DFT results

NaPt3Cu22 [P4/nmm] by r²SCAN => formation energy -0.04 eV per atom
NaBiTiO₄ [P2/c] by r2SCAN+rVV10 => formation energy -2.39 eV per atom
Fe₇Co₂ [P3̄m1] by r²SCAN => formation energy -0.11 eV per atom
RbHf₄Zr₂N₇ [R3̄m] by r²SCAN => formation energy -1.75 eV per atom
CsSc7In6Te14 [R-3] by r2SCAN+rVV10 => formation energy -1.05 eV per atom
Hf₂TiO₆ [P2₁/c] by r²SCAN => formation energy -3.62 eV per atom
Sc₂Hf₄Ta₂C₇ [R3̄m] by r²SCAN => formation energy -0.94 eV per atom
MnSiTe3 [P-31m] by r²SCAN => formation energy -0.30 eV per atom
VPo2 [C2/m] by r2SCAN+rVV10 => formation energy -0.20 eV per atom
CuInHfS₄ [Imma] by r2SCAN+rVV10 => formation energy -1.13 eV per atom
Na₂Nb₃O₆ [P6₃/mcm] by r²SCAN => formation energy -2.55 eV per atom
RbNaLi₆Si₈O₂₀ [C2/m] by r2SCAN+rVV10 => formation energy -2.82 eV per atom
CeZr6Sn16TcO48 [C2/m] by r²SCAN => formation energy -2.29 eV per atom
Ba₇Ru₄O₁₅Cl₂ [R3̄m] by r²SCAN => formation energy -2.28 eV per atom
CuTiRuO6 [Cmmm] by r²SCAN => formation energy -1.65 eV per atom
Sr₃Sn₄As₄ [C2/m] by r2SCAN+rVV10 => formation energy -0.76 eV per atom
Sc₁₅Zr₂₁B₄C₃₆ [P4mm] by r²SCAN => formation energy -0.83 eV per atom
Ba₄PbZn₂Ge₃O₁₄ [P2₁] by r²SCAN => formation energy -2.22 eV per atom
KCa4Hg2TlC16 [P3m1] by r2SCAN+rVV10 => formation energy -0.13 eV per atom
ZrNiGe [P6̄2m] by r²SCAN => formation energy -0.76 eV per atom
Sc₂HfFe₅Co [P3̄m1] by r²SCAN => formation energy -0.24 eV per atom
Hf2TlB3 [P-6m2] by r²SCAN => formation energy -0.76 eV per atom
VAlGe [Fdd2] by r2SCAN+rVV10 => formation energy -0.27 eV per atom
Ca₃Pr₂₂C₈Br₄₀ [P1̄] by r2SCAN+rVV10 => formation energy -1.79 eV per atom
Na₈GdGa₆Ge₅O₂₄(CH₄)(BH₄) [P2] by r²SCAN => formation energy -1.71 eV per atom
Be₉C₃N₂ [Immm] by r²SCAN => formation energy -0.56 eV per atom
CuNbO₃ [C2/m] by r2SCAN+rVV10 => formation energy -2.17 eV per atom
RbCuS₂ [Cmcm] by r²SCAN => formation energy -0.68 eV per atom
WCoB₃ [Cmcm] by r²SCAN => formation energy -0.20 eV per atom
BaTiSb₂ [I4̄2d] by HSE06+D3 => formation energy -0.50 eV per atom
Ba₂SrMg₂Cu₂P₄ [P3̄m1] by HSE06 => formation energy -0.97 eV per atom
beta-InSe [P63/mmc] by r2SCAN+rVV10 => formation energy -0.65 eV per atom; vs experiment: InSe (rhombohedral, R3m): formation enthalpy = -118 kJ/mol (298 K)